compound & case & theory & remark & O 1s BE shift (initial state only) vs. mean O BE of the defect-free film [eV] & ΔEB(O 1s, initial state) with respect to the same site in the defect-free cell [eV] \\
\hline
amorphous InGaZnO4 of low density (5.53 g/cm³) & O atom (bonded to 2 Ga and 1 Zn; 2.87 Å from the defect) at an O vacancy holding one H (charge -1; as H on metal; the missing O was bonded to 1 In and 2 Ga; nearest metals Ga at 1.6 Å, In at 2.3 Å, Ga at 2.6 Å, Zn at 3.5 Å and Ga at 3.5 Å) & r2SCAN & not checked against measurements; a learned potential made the glass; metals trap two of the electrons, and in HSE06 such forms are almost never as stable as charge +1; includes a lasting rearrangement of the glass; without the cell's charged background, about 0.2 eV higher per unit of positive charge; with the core hole its sign may differ & 0.30 & 0.00 \\